DFT-r2SCAN run on orthorhombic Nb6MoIr [No. 38] finished: permittivity at 633 nm (ε1) = -9.7, permittivity at 633 nm (ε2) = 30
DFT-r2SCAN run on YScPdCu [Amm2] finished: permittivity at 633 nm (ε1) = -6.6, permittivity at 633 nm (ε2) = 13
DFT-r2SCAN run on hexagonal SrPd4Ga6 [No. 187] finished: permittivity at 633 nm (ε1) = -15, permittivity at 633 nm (ε2) = 16
r2SCAN+rVV10 run on monoclinic TiMo2Te6 [No. 12] finished: permittivity at 633 nm (ε1) = 11, permittivity at 633 nm (ε2) = 9.8
DFT-r2SCAN run on hexagonal Ti6IrSe2 [No. 189] finished: permittivity at 633 nm (ε1) = -4.4, permittivity at 633 nm (ε2) = 29
r2SCAN+rVV10 run on monoclinic GeIrS3 [No. 11] finished: permittivity at 633 nm (ε1) = 13, permittivity at 633 nm (ε2) = 11
DFT-r2SCAN run on monoclinic La3Ni2Sn4 [No. 12] finished: permittivity at 633 nm (ε1) = 4.9, permittivity at 633 nm (ε2) = 17
DFT-r2SCAN run on tetragonal HfNbAl6 [No. 123] finished: permittivity at 633 nm (ε1) = 13, permittivity at 633 nm (ε2) = 24
DFT-r2SCAN run on hexagonal TaV2B6 [No. 191] finished: permittivity at 633 nm (ε1) = -8.6, permittivity at 633 nm (ε2) = 18
DFT-r2SCAN run on SrAu10In2 [Fmmm] finished: permittivity at 633 nm (ε1) = -17, permittivity at 633 nm (ε2) = 14
DFT-r2SCAN run on orthorhombic Mg2CuZn2 [No. 59] finished: permittivity at 633 nm (ε1) = -18, permittivity at 633 nm (ε2) = 30
DFT-r2SCAN run on TaCoNi4 [F-43m] finished: permittivity at 633 nm (ε1) = -6.2, permittivity at 633 nm (ε2) = 22
DFT-r2SCAN run on cubic ScCuAuIn [No. 216] finished: permittivity at 633 nm (ε1) = -6.7, permittivity at 633 nm (ε2) = 17
DFT-r2SCAN run on A15 Ti3Pt finished: permittivity at 633 nm (ε1) = -11, permittivity at 633 nm (ε2) = 27
DFT-r2SCAN run on rhombohedral AgNiS2 [No. 166] finished: permittivity at 633 nm (ε1) = 7.8, permittivity at 633 nm (ε2) = 8.4
DFT-r2SCAN run on cubic AcCuO3 [No. 221] finished: permittivity at 633 nm (ε1) = -3.4, permittivity at 633 nm (ε2) = 7.3
DFT-r2SCAN run on orthorhombic Sc6Pd5Ag [No. 71] finished: permittivity at 633 nm (ε1) = -5.1, permittivity at 633 nm (ε2) = 5.6
DFT-r2SCAN run on HfTaCr [Imma] finished: permittivity at 633 nm (ε1) = -0.86, permittivity at 633 nm (ε2) = 31
DFT-r2SCAN run on tetragonal Mn2CoZnN [No. 123] finished: permittivity at 633 nm (ε1) = 1.1, permittivity at 633 nm (ε2) = 17
DFT-r2SCAN run on orthorhombic ScHf2N2 [No. 71] finished: permittivity at 633 nm (ε1) = 2.2, permittivity at 633 nm (ε2) = 11
r2SCAN+rVV10 run on rhombohedral La4Se3 [No. 166] finished: permittivity at 633 nm (ε1) = -1.6, permittivity at 633 nm (ε2) = 4.8
DFT-r2SCAN run on cubic HfMoCr4 [No. 216] finished: permittivity at 633 nm (ε1) = 7.6, permittivity at 633 nm (ε2) = 49
r2SCAN+rVV10 run on monoclinic SnBiAs [No. 12] finished: permittivity at 633 nm (ε1) = 7.3, permittivity at 633 nm (ε2) = 23
DFT-r2SCAN run on tetragonal ZnInGa6 [No. 123] finished: permittivity at 633 nm (ε1) = -58, permittivity at 633 nm (ε2) = 18